Simulation summary

crystal; system; functional; remark; result
near-interface Si dangling bond backed by three C, SiO2 on 4H-SiC(1-100); 0.2 Å into the 4H-SiC from interface 1, total charge 0, reaction: Si• + H2 → Si-H + H; hybrid DFT (HSE06); "one path at one site in one model; a doubtful saddle; no saddle lies above both ends; this method missed its lab check"; energy of the transition state relative to the neutral dangling bond alone and H2 in the gas 0.99 eV
dangling bond on a Ge atom bound to three Si atoms in the vicinity of the unstrained Si0.75Ge0.25(001)–SiO2 interface; 0.5 Å into the Si0.75Ge0.25 from interface 2, total charge 0, reaction: Ge• + H2 → Ge-H + H; DFT (r2SCAN); "one path at one site in one model; the released atom ends up bonded, not free; the same calculation in HSE06 missed its lab check"; "energy of the transition state relative to the neutral dangling bond alone and H2 in the gas 0.96 eV; energy of the final state relative to the neutral dangling bond alone and H2 in the gas 0.08 eV; reaction energy from separated reactants to separated products 1.35 eV"
three-coordinated Si dangling-bond site (all three neighbours Si) near the interface of HfO2/SiO2 on a Si(001) substrate; 0.6 Å into the Si from interface 4, the lower (001) face of Si against SiO2, total charge 0, reaction: Si• + H2 → Si-H + H; r2SCAN+rVV10; "one path at one site in one model; the released atom ends up bonded, not free; an end point may not be fully relaxed; more than one step, with one saddle converged; the same calculation in HSE06 missed its lab check"; energy of the transition state relative to the neutral dangling bond alone and H2 in the gas 1.17 eV
a C dangling bond (backed by three Si) near the interface of Al2O3 on 4H-SiC(0001); 1.0 Å into the 4H-SiC from interface 2, the C face, (000-1), of 4H-SiC against Al2O3, total charge 0, reaction: among the atoms of C• + H2, a step that breaks C-H and Al-H and forms C-H, Al-H and Al-H; HISS; "one path at one site in one model; a more direct path may be much lower; the dangling bond's spin starts on another atom; an end point may not be fully relaxed; more than one step, with one saddle converged; the same calculation in HSE06 missed its lab check"; energy of the transition state relative to the neutral dangling bond alone and H2 in the gas 1.58 eV
near-interface Si dangling bond with two O and one Si back-bonds at SiO2 on Si(111); 1.4 Å into the amorphous SiO2 from interface 1, total charge 0, reaction: Si• + H2 → Si-H + H; DFT (r2SCAN); "one path at one site in one model; the released atom ends up bonded, not free; an end point may not be fully relaxed; more than one step, with one saddle converged; the same calculation in HSE06 missed its lab check"; energy of the transition state relative to the neutral dangling bond alone and H2 in the gas 0.58 eV
N dangling bond (backed by two Si) near the interface of Si3N4 on the polar faces of Al0.25Ga0.75N; 1.8 Å into the amorphous Si3N4 from interface 2, the N face, (000-1), of Al0.25Ga0.75N against Si3N4, total charge 0, reaction: among the atoms of N• + H2, a step that breaks N-H and N-H and forms N-Si, N-H and Si-H; HISS; "one path at one site in one model; a more direct path may be much lower; the dangling bond's spin starts on another atom; more than one step, with one saddle converged; not checked against measurements"; energy of the transition state relative to the neutral dangling bond alone and H2 in the gas 0.09 eV
N dangling bond bonded to three Ga in the Al2O3/Al0.25Ga0.75N(0001) interfacial region; 1.0 Å into the Al0.25Ga0.75N from interface 2, the N face, (000-1), of Al0.25Ga0.75N against Al2O3, total charge 0, reaction: N• + H2 → N-H + H; RPBE; "one path at one site in one model; a doubtful saddle; no saddle lies above both ends; not checked against measurements"; energy of the transition state relative to the neutral dangling bond alone and H2 in the gas 0.97 eV
an N dangling bond (backed by two Si) near the interface of Si3N4 on Si(001); 4.4 Å into the amorphous Si3N4 from interface 1, total charge 0, reaction: N• + H2 → N-H + H; HISS; "one path at one site in one model; not checked against measurements"; "energy of the transition state relative to the neutral dangling bond alone and H2 in the gas 0.71 eV; reaction energy from separated reactants to separated products -0.20 eV"